* C14H12O3 (P-1): r2SCAN+rVV10 shifted to the HSE06 gap refractive index extrapolated to infinite wavelength 1.79, electronic part of the relative permittivity (εel) 3.19, refractive index at 589 nm 1.84, birefringence in the long-wavelength limit 0.246, 589 nm birefringence 0.280, Abbe number Vd 20
* orthorhombic C₄H₄BaO₆ (P2₁2₁2₁): r2SCAN+rVV10 a-axis electron effective mass 1.9 m_0, electron m* (∥ b) 11 m_0, me*[001] 12 m_0
* monoclinic Sb₂AsS₂ (C2/m): GW (G0W0@r2SCAN) calculated direct gap Eg^dir 0.86 eV, quasiparticle weight at the valence band maximum 0.77, quasiparticle renormalization factor Z at the CBM 0.78, calculated fundamental gap including spin–orbit effects 0.62 eV, calculated direct band gap with SOC 0.81 eV
* rhombohedral Ti₂AgAl₃ (R-3m): r2SCAN Ag–Al nearest-neighbor distance 2.55 Å, distance between nearest titanium atoms 2.94 Å
* C15H13Cl3N3NdO (P-1): r2SCAN+rVV10 mean Bader charge on nitrogen atoms -1.34 e, mean Bader charge on hydrogen atoms 0.18 e, mean Bader charge on neodymium atoms 2.20 e, mean Bader charge on carbon atoms 0.20 e, mean Bader charge on oxygen atoms -1.25 e, mean Bader charge on chlorine atoms -0.76 e
* orthorhombic NaIn(SeO₃)₂ (Pnma): HSE06 calculated electronic band gap 4.97 eV
* cubic PdCu₄Sb (F-43m): r2SCAN unscreened Drude plasma energy 5.89 eV, energy of the lowest-lying plasmon 15.16 eV, localised surface plasmon Q factor (−ε1/ε2) for 633 nm light 0.59, solar energy absorption of an opaque layer 32 %, VLT (10 nm film) 24 %, mean imaginary dielectric constant ε₂ due to interband transitions at wavelengths of 800 to 2500 nm 41
* triclinic Fe₂Co₃Pt (P-1): r2SCAN abs(m_spin) on Fe (SOC) 3.02 μ_B, abs(m_spin) on Co (SOC) 1.99 μ_B, abs(m_spin) on Pt (SOC) 0.36 μ_B, net spin magnetic moment including spin–orbit interaction 11.74 μB per formula unit
* orthorhombic TiPd₄Pt (Cmmm): r2SCAN density of states at the Fermi energy 0.48 per eV per atom
* hexagonal Ti₄SnC₂As (P-6m2): r2SCAN DOS at EF with SOC 0.29 per eV per atom
* Na2CeYTe4 (P2/m): r2SCAN+rVV10 a-axis electron effective mass 1.5 m_0, electron m* (∥ b) 1.7 m_0, effective electron mass along c* 1.9 m_0
* rhombohedral Li₂HgMnCl₆ (R3): r2SCAN+U ΔHf -1.52 eV/atom
* tetragonal PtGe₄ (P4/nbm): r2SCAN unscreened Drude plasma energy 5.45 eV, minimum unscreened plasma energy over polarizations 5.34 eV, energy of the lowest-lying plasmon 17.77 eV, localised surface plasmon Q factor (−ε1/ε2) for 633 nm light 0.21, solar energy absorption of an opaque layer 30 %, VLT (10 nm film) 12 %
* BiPdSbO6 (P-31c): r2SCAN conduction-band effective mass 1.50 m_0
* tetragonal PdCu₂Zn (P4/mmm): r2SCAN distance between nearest copper atoms 2.59 Å, Pd–Zn nearest-neighbor distance 2.59 Å
* monoclinic Tl₃Mg₂SbS₆ (C2/m): r2SCAN hole effective mass perpendicular to the ab plane 0.10 m_0, hole effective mass along [100] 1.2 m_0, m*h,b 1.7 m_0
* orthorhombic YRhH₃ (Cmcm): r2SCAN interband imaginary permittivity ε″ at 0.5 eV 5.4, interband imaginary permittivity ε″ at 0.75 eV 5.6, interband imaginary permittivity ε″ at 1 eV 4.0, interband imaginary permittivity ε″ at 1.25 eV 3.2, interband imaginary permittivity ε″ at 1.5 eV 8.3, interband imaginary permittivity ε″ at 2 eV 13
* hexagonal Zr₄GeC₃ (P6₃/mmc): r2SCAN Zr 4d partial density of states at the Fermi level per eV per Zr atom 0.34, Ge 4s partial density of states at the Fermi level per eV per Ge atom 0.012, Ge 4p partial density of states at the Fermi level per eV per Ge atom 0.21, C 2p partial density of states at the Fermi level per eV per C atom 0.072
* AcMgReO6 (P312): r2SCAN conduction-band effective mass 1.30 m_0
* tetragonal NaCdZnF₆ (P4₂nm): r2SCAN site-resolved magnetic moment (Cd) 0.09 μ_B, site-resolved magnetic moment (Zn) 0.22 μ_B
* tetragonal CaRhAsF (P4/nmm): r2SCAN ΔHf -2.14 eV/atom
* Mn2O(PO4) (P-1): r2SCAN+U net spin moment 0.00 Bohr magnetons per atom
* cubic HfVCo₄ (F-43m): r2SCAN R(450 nm) 60 %, R(550 nm) 59 %, R(633 nm) 62 %, R(650 nm) 63 %
* Ca3MgO4 (Pmmm): HSE06 calculated electronic band gap 5.63 eV